Formula & Space group & System & Functional & Remark & Result \\
\hline
o-hafnia & Pca2$_{1}$ & Ti–C defect pair (Ti$_{Hf}$–C$_{O}$), charge -1, spin 1/2, on the O site with 3 Hf at a mean 2.10 Å, about C1 symmetry, nucleus: O with 2 Hf at 2.02 to 2.12 Å and 1 Ti at 2.10 Å, 2.66 Å from the atom with the most spin & HSE06 & this charge is never the stable one; the electron may be partly the host's own & smallest-magnitude principal value of the ¹⁷O hyperfine tensor -4.27 MHz; ¹⁷O A-tensor eigenvalue of intermediate magnitude -4.44 MHz; oxygen-17 hyperfine interaction tensor eigenvalue farthest from zero -22.2 MHz; A$_{iso}$^core(¹⁷O) 4.61 MHz \\
hafnon (hafnium silicate) & - & Ti–P defect pair (Ti$_{Hf}$–P$_{Si}$), charge -2, spin 1/2, about C1 symmetry, nucleus: O with 1 Si at 1.62 Å, 1 Ti at 2.11 Å and 1 Hf at 2.21 Å, 2.11 Å from the atom with the most spin & DD-PBE0 on HSE06 geometries & - & Fermi contact hyperfine coupling a$_{iso}$ of ¹⁷O 5.03 MHz; ¹⁷O anisotropic HFCC A$_{aniso}$ (A∥ = A$_{iso}$ + 2A_aniso) -1.05 MHz; N↑ − N↓ in the atom's Voronoi cell 0.013 electrons \\